Q: What does PET-OMAD-S (machine-learned potential) give for 4H-SiC (space group No. 186) (started as P63mc)?
A: The ΔE relative to R3m is 0.76 meV per atom.

Q: What does GFN1-xTB (tight binding) give for SiSn (space group No. 221)?
A: The ΔE relative to R3m is -210.2 meV per atom.

Task: estimate the Stillinger-Weber (force field) result for 4H-ZnS (space group P63mc) (started as P63mc).
Answer: ΔE relative to R3m -0.01 meV per atom